Q: What does HSE06 give for an O vacancy near the interface of amorphous Al2O3 on amorphous In3GaZn2O8 (3.2 Å into the amorphous Al2O3 from interface 1, at a site bonded to 3 Al) (remark: one site in one model; one charge is only metastable; this method missed its lab check; includes rebonding)?
A: The vertical CTL (0 → +1) referenced to the VBM of a-In$_3$GaZn$_2$O$_8$ is 0.93 eV, the energy gained by relaxing the defect in charge state +1 from the geometry of charge state 0 is 1.76 eV and the mass-weighted distortion ΔQ (+1/0) is 4.6 amu^½ Å.

Task: estimate the HSE06 result for silver interstitial near the heterointerface of an amorphous HfO$_2$ film on amorphous In$_3$GaZn$_2$O$_8$ (0.5 Å into the amorphous In3GaZn2O8 from interface 2, bonded to 4 O at charge +3, bonded to 3 O + 1 Zn at charge +1) (remark: one site in one model; the glass itself may hold the carrier; includes a wider rearrangement of the stack; this method missed its lab check; includes rebonding).
Answer: vertical CTL (+2 → +1) referenced to the VBM of a-In$_3$GaZn$_2$O$_8$ 2.47 eV, energy gained by relaxing the defect in charge state +1 from the geometry of charge state +2 1.57 eV and mass-weighted distortion ΔQ (+2/+1) 10.5 amu^½ Å